Computed values

1. Ir2Te2BrCl (Pmm2): r2SCAN+rVV10 energy of formation -0.4 eV/atom